CaAuZn (space group Pnma) by r2SCAN+rVV10 -> formation energy per atom -0.64 eV atom⁻¹